1. Sn on Ga's site with added H near the interface of amorphous Al2O3 on β-Ga2O3(-201), 0.5 Å on the β-Ga2O3 side of interface 1: TASK (remark: one site in one model; a metastable level in HSE06; includes a wider rearrangement of the stack; the same calculation in HSE06 missed its lab check) (+1/0) CTL referenced to the VBM of β-Ga2O3 1.18 eV
2. O vacancy with 2 N in place of 2 O beside it near the interface of amorphous SiO2 on β-Ga2O3(-201), 1.0 Å on the β-Ga2O3 side of interface 1: TASK (remark: one site in one model; the defect moves or rebonds away from this site; includes a wider rearrangement of the stack; the same calculation in HSE06 missed its lab check) (+1/0) CTL referenced to the VBM of β-Ga2O3 1.50 eV, (0/-2) CTL referenced to the VBM of β-Ga2O3 4.22 eV